## Co2In9 [P21/c]
r2SCAN results
n(Co 3d) per atom summed over filled states: 8.1
occupied Co 3d band center relative to the Fermi level: -1.46 eV
n(In 5s) per atom summed over filled states: 1.1
occupied In 5s band center relative to the Fermi level: -5.39 eV
n(In 5p) per atom summed over filled states: 1.9
occupied In 5p band center relative to the Fermi level: -3.80 eV

## Al<sub>2</sub>Au<sub>2</sub>Tb [P4/nmm, #129]
r2SCAN results
n(Tb 5d) per atom summed over filled states: 2.1
occupied Tb 5d band center relative to the Fermi level: -2.30 eV
n(Au 5d) per atom summed over filled states: 9.6
occupied Au 5d band center relative to the Fermi level: -5.63 eV
n(Al 3p) per atom summed over filled states: 2.4
occupied Al 3p band center relative to the Fermi level: -3.36 eV

## CsLa(SO4)2 [P21/c]
r2SCAN results
n(Cs 5p) per atom summed over filled states: 6.0
centre of gravity of the occupied Cs 5p states with respect to the top of the valence band: -5.16 eV
n(La 5d) per atom summed over filled states: 1.1
centre of gravity of the occupied La 5d states with respect to the top of the valence band: -3.61 eV
n(La 4f) per atom summed over filled states: 0.2
centre of gravity of the occupied La 4f states with respect to the top of the valence band: -2.06 eV

## ClCs<sub>2</sub>F<sub>3</sub>Pd [Amm2, #38]
r2SCAN results
n(Cs 5p) per atom summed over filled states: 6.0
centre of gravity of the occupied Cs 5p states with respect to the top of the valence band: -6.76 eV
n(Pd 4d) per atom summed over filled states: 8.5
centre of gravity of the occupied Pd 4d states with respect to the top of the valence band: -1.32 eV
n(Cl 3p) per atom summed over filled states: 5.5
centre of gravity of the occupied Cl 3p states with respect to the top of the valence band: -2.08 eV

## Ag<sub>3</sub>La<sub>4</sub>Sn [I4/mmm, #139]
r2SCAN results
n(La 5d) per atom summed over filled states: 2.2
occupied La 5d band center relative to the Fermi level: -1.74 eV
n(La 4f) per atom summed over filled states: 0.1
occupied La 4f band center relative to the Fermi level: -1.40 eV
n(Ag 4d) per atom summed over filled states: 9.7
occupied Ag 4d band center relative to the Fermi level: -4.95 eV

## NiPd [Pmma, #51]
r2SCAN results
n(Ni 3d) per atom summed over filled states: 8.7
occupied Ni 3d band center relative to the Fermi level: -2.12 eV
n(Pd 4d) per atom summed over filled states: 9.3
occupied Pd 4d band center relative to the Fermi level: -3.24 eV

## Gd<sub>2</sub>OSc<sub>2</sub>Tl<sub>2</sub> [I4/mmm, #139]
r2SCAN results
n(Tl 6s) per atom summed over filled states: 1.3
occupied Tl 6s band center relative to the Fermi level: -7.11 eV
n(Tl 6p) per atom summed over filled states: 2.7
occupied Tl 6p band center relative to the Fermi level: -1.55 eV
n(O 2p) per atom summed over filled states: 4.9
occupied O 2p band center relative to the Fermi level: -6.18 eV

## CoO<sub>5</sub>SbSr [C2/c, #15]
r2SCAN+U results
n(Co 3d) per atom summed over filled states: 6.8
centre of gravity of the occupied Co 3d states with respect to the top of the valence band: -4.32 eV
n(Sb 5s) per atom summed over filled states: 0.7
centre of gravity of the occupied Sb 5s states with respect to the top of the valence band: -8.25 eV
n(Sb 5p) per atom summed over filled states: 1.0
centre of gravity of the occupied Sb 5p states with respect to the top of the valence band: -4.85 eV

## C<sub>8</sub>H<sub>13</sub>Cl<sub>2</sub>N<sub>5</sub>O<sub>4</sub>Zn [P-1, #2]
r2SCAN+rVV10 results
n(Zn 3d) per atom summed over filled states: 10
centre of gravity of the occupied Zn 3d states with respect to the top of the valence band: -5.39 eV
n(C 2p) per atom summed over filled states: 2.3
centre of gravity of the occupied C 2p states with respect to the top of the valence band: -6.07 eV
n(O 2p) per atom summed over filled states: 4.7
centre of gravity of the occupied O 2p states with respect to the top of the valence band: -4.36 eV

## NP<sub>2</sub>S<sub>3</sub>Y<sub>6</sub> [C2/m, #12]
r2SCAN results
n(S 3p) per atom summed over filled states: 4.7
occupied S 3p band center relative to the Fermi level: -5.00 eV

## Co<sub>8</sub>InSc<sub>3</sub> [P3m1, #156]
r2SCAN results
n(In 5p) per atom summed over filled states: 2.8
occupied In 5p band center relative to the Fermi level: -3.53 eV

## AlSi<sub>2</sub>Zr<sub>2</sub> [C2/c, #15]
r2SCAN results
n(Zr 4d) per atom summed over filled states: 3.3
occupied Zr 4d band center relative to the Fermi level: -2.63 eV
n(Al 3p) per atom summed over filled states: 2.2
occupied Al 3p band center relative to the Fermi level: -4.65 eV
n(Si 3p) per atom summed over filled states: 2.9
occupied Si 3p band center relative to the Fermi level: -4.19 eV

## orthorhombic Sm(SeO3)Cl [Pnma]
r2SCAN results
n(Sm 5d) per atom summed over filled states: 1.2
centre of gravity of the occupied Sm 5d states with respect to the top of the valence band: -2.57 eV
n(Se 4p) per atom summed over filled states: 2.1
centre of gravity of the occupied Se 4p states with respect to the top of the valence band: -4.49 eV
n(Cl 3p) per atom summed over filled states: 5.5
centre of gravity of the occupied Cl 3p states with respect to the top of the valence band: -1.11 eV

## IrZn6 [Cmmm]
r2SCAN results
n(Ir 5d) per atom summed over filled states: 8.6
occupied Ir 5d band center relative to the Fermi level: -2.80 eV
n(Zn 3d) per atom summed over filled states: 10
occupied Zn 3d band center relative to the Fermi level: -7.59 eV

## AcH(CN2) [Cmcm]
r2SCAN results
n(N 2p) per atom summed over filled states: 3.7
centre of gravity of the occupied N 2p states with respect to the top of the valence band: -3.25 eV
n(H 1s) per atom summed over filled states: 1.2
centre of gravity of the occupied H 1s states with respect to the top of the valence band: -0.76 eV

## ordered BaIn<sub>0.5</sub>Ga<sub>1.5</sub>Sn<sub>2</sub> [P-4m2, #115]
r2SCAN results
n(Ga 4s) per atom summed over filled states: 1.3
occupied Ga 4s band center relative to the Fermi level: -6.36 eV
n(Ga 4p) per atom summed over filled states: 2.2
occupied Ga 4p band center relative to the Fermi level: -3.55 eV
n(Sn 5s) per atom summed over filled states: 1.4
occupied Sn 5s band center relative to the Fermi level: -7.45 eV